At the PET-OMat-S (machine-learned potential) level, LaFe2SbAs (space group Cmcm) shows a lowest optical phonon frequency at Γ (imaginary shown as negative) of 74.01 cm⁻¹.
At the rVV10 level, W2SeSTe2 (space group P1, #1) shows a formation energy from the elements of -0.30 eV per atom.
At the HSE level, Rb2MgH4 (space group I4/mmm, #139) shows a computed smallest valence-to-conduction band gap at the same k-point of 4.621 eV.
At the AM05 level, KO2F2 (space group C2/m, #12) (remark: doubtful: it relaxed to a cell whose proportions differ from the given one's by over 8%) shows a formation energy from the elements of -1.16 eV per atom.
According to HSE, V2TiO5 (space group Cmcm, #63) (with the lattice vectors of Al2TiO5) (remark: doubtful) has a computed band-gap energy of 1.20 eV.
According to MS0, La2Ni3Ge (space group P-6m2, #187) (+1% biaxial (0001) strain at constant perpendicular cell length) has a DOS within ~0.2 eV of E_F of 0.663 states/eV per atom, a strain energy E_s of 2.912 meV/atom and an average in-plane normal stress (+ tensile, − compressive) of 2.190 GPa.
At the WC level, calcium dioxide (space group Cmcm, #63) (with the lattice vectors of SrO2) shows a computed band-gap energy of 2.42 eV.
At the GFN1-xTB (tight binding) level, Cu2ZnCl4 (space group I-42m, #121) (remark: without LO-TO splitting) shows a top zone-centre optical mode of 260 cm⁻¹.
According to rVV10, MgBiSbF8 (space group Cm, #8) (remark: doubtful) has a hole effective mass (harmonic mean over directions) of 2.135 m_0.
According to PET-OMat-S (machine-learned potential), YAgGe2S4 (space group P2/m, #10) has a bulk elastic modulus of 67 GPa.
According to HSE, ZnC2N2S2 (space group C2/m, #12) has a m_e* of 1.04 m_0.
According to SOGGA11-X, Mg3S2Se (space group R3m, #160) has a computed band-gap energy of 5.79 eV.
At the HSE12 level, Mg2Ga2O5 (space group R3m) (remark: doubtful) shows a hole effective mass (harmonic mean over directions) of 2.348 m_0.
At the GGA-PBEsol level, Mg2Sc2Cu3Zn (space group P-4m2, #115) shows an electron-phonon resistivity at 300 K of 18.4 micro-ohm cm.
According to GGA-PBEsol, Y2OS2 (space group Ibam, #72) has a hole effective mass (harmonic mean over directions) of 0.454 m_0, a Voigt–Reuss–Hill shear modulus of 43.72 GPa, a Young's modulus E in the Hill approximation of 114.4 GPa, a maximum zone-centre phonon frequency ω_max of the modelled cell of 545.3 cm⁻¹, a Poisson's ratio (Voigt–Reuss–Hill average) of 0.308 and a longitudinal wave velocity of the polycrystalline aggregate of 5.887 km s⁻¹.
According to vdW-DF3-opt2, rhombohedral graphite (C) (space group R-3m) (-1.2% biaxial strain in the (0001) plane) has a computed band-gap energy of 0.00 eV. In the lab, unstrained C (diamond) shows a band gap of 5.47 eV (near room temperature).